Simulation summary

- Mg₁₁NiSr (C2/m), neutral Mg vacancy (next to 12 Mg, 1 Ni and 1 Sr), 52-atom cell, from the pure elements: LDA (remark: doubtful: it includes the strain energy of another functional's geometry) defect formation enthalpy ΔHf 0.96 eV
- S₂Sc₃Si (Immm), neutral interstitial S, 30-atom cell, from the pure elements: SevenNet-l3i5 (machine-learned potential) defect formation enthalpy ΔHf 0.41 eV
- ordered V₃W₀.₅Mo₀.₅ (P4/mmm), neutral vanadium vacancy (site 2 of 3), 32-atom cell, from the pure elements: r2SCAN+SOC (remark: doubtful: it includes the strain energy of another functional's geometry) defect formation enthalpy ΔHf 3.04 eV
- Na2CdSnCl6 (R3), neutral Cl interstitial, 40-atom cell, from the pure elements: N12 (remark: doubtful: it includes the strain energy of another functional's geometry) defect formation enthalpy ΔHf 0.99 eV
- Co₃Ge₈Ni (C2), neutral Ge vacancy (site 2 of 4), 36-atom cell, from the pure elements: PET-OMat-S (machine-learned potential) defect formation enthalpy ΔHf 1.34 eV
- PdRh₂Y₅ (Fmmm), neutral Pd vacancy, 32-atom cell, from the pure elements: PET-OMat-S (machine-learned potential) defect formation enthalpy ΔHf 2.51 eV
- CrSi₂ (chromium disilicide) (Fddd), neutral Cr vacancy, 36-atom cell, Si-rich: PBEsol defect formation enthalpy ΔHf 1.66 eV
- CuPd₆Zn₂ (Fmmm), neutral Zn vacancy, 27-atom cell, from the pure elements: PBEsol defect formation enthalpy ΔHf 2.65 eV
- Ga₃U (Pm3̄m), neutral B interstitial defect, 32-atom cell, U-rich: r2SCAN (remark: doubtful: it includes the strain energy of another functional's geometry) defect formation enthalpy ΔHf 1.64 eV
- ordered Ge₀.₇Si₀.₃ (Cm), neutral Si antisite on the Ge site (site 4 of 7), 30-atom cell, Si-rich: PET-OMAD-S (machine-learned potential) defect formation enthalpy ΔHf 0.03 eV
- BaIrNiAs2 (I-4m2), neutral Ba vacancy, 25-atom cell, from the pure elements: LDA (remark: doubtful: it includes the strain energy of another functional's geometry) defect formation enthalpy ΔHf 2.92 eV
- Pt₄Si (P4/nmm), neutral Pt vacancy (12-fold site), 40-atom cell, Si-rich: OFR2 (remark: doubtful: it includes the strain energy of another functional's geometry) defect formation enthalpy ΔHf 0.66 eV
- Au₂Cu (P6̄2m), neutral N interstitial defect, 27-atom cell, Au-rich: r2SCAN+SOC (remark: doubtful: it includes the strain energy of another functional's geometry) defect formation enthalpy ΔHf 2.91 eV
- Pb₆S₂Se₃Te (P3̄m1), neutral S vacancy, 36-atom cell, from the pure elements: r2SCAN+SOC (remark: doubtful: it includes the strain energy of another functional's geometry) defect formation enthalpy ΔHf 2.04 eV
- K2PdS2 (Cmc21), neutral Pd interstitial, 30-atom cell, from the pure elements: PBEsol defect formation enthalpy ΔHf 1.09 eV
- Zn4Se3Te (Amm2), neutral Zn vacancy (next to 3 Se and 1 Te), 32-atom cell, from the pure elements: PET-OMat-S (machine-learned potential) defect formation enthalpy ΔHf 2.52 eV
- Al₂CuPtRu₂ (Cmmm), neutral Ru antisite on the Cu site, 24-atom cell, from the pure elements: HSE06 (remark: doubtful: it includes the strain energy of another functional's geometry) defect formation enthalpy ΔHf 0.22 eV
- CN₄Y₅ (R3̄m), neutral Y vacancy (site 1 of 3), 30-atom cell, from the pure elements: PET-OMat-S (machine-learned potential) defect formation enthalpy ΔHf 7.74 eV
- Hg₃MgS₆Zn₂ (Cm), neutral S vacancy (next to 3 Hg and 1 Zn), 36-atom cell, from the pure elements: N12 (remark: doubtful: it includes the strain energy of another functional's geometry) defect formation enthalpy ΔHf 1.55 eV
- ordered MoSe₁.₅Te₀.₅ (P3m1), neutral Se vacancy (site 1 of 3), 24-atom cell, from the pure elements: LAK (remark: doubtful: it includes the strain energy of another functional's geometry) defect formation enthalpy ΔHf 2.73 eV
- SbSc₅Te₅ (P1̄), neutral Te vacancy (site 1 of 3), 33-atom cell, from the pure elements: HSE06 (remark: doubtful: it includes the strain energy of another functional's geometry) defect formation enthalpy ΔHf 3.95 eV
- Ge2Si5C (P3m1), neutral C-on-Si antisite (site 4 of 5), 32-atom cell, from the pure elements: BEEF-vdW (remark: doubtful: it includes the strain energy of another functional's geometry) defect formation enthalpy ΔHf 0.97 eV
- AgCuLaZn₃ (P6̄m2), neutral He interstitial defect, 36-atom cell, from the pure elements: MACE-MPA-0 (machine-learned potential) defect formation enthalpy ΔHf 0.39 eV
- PPt₅Sc (P4/mmm), neutral Pt vacancy (12-fold site), 28-atom cell, from the pure elements: HSE06 (remark: doubtful: it includes the strain energy of another functional's geometry) defect formation enthalpy ΔHf 2.05 eV